Computed values

Within r2SCAN, a neutral O vacancy (next to 4 Mg and 2 Zn) in MgZnO2 (space group P4/mmm) (32-atom cell) is found to have an average outward movement of the atoms coordinating the defect site of -0.030 Å and a largest atomic shift in the host crystal of 0.243 Å.
Within PBEsol, Al incorporated on the Ge sublattice in ordered Ge0.125Si0.875 (space group R3m) (sublattice concentration 1/4) is found to have a length of lattice vector a of 3.861 Å, a length of lattice vector c of 38.03 Å, an average distance from the dopant site to its 4 nearest neighbors of 2.418 Å and a ΔV/V (per-atom volumes) of 0.486 %.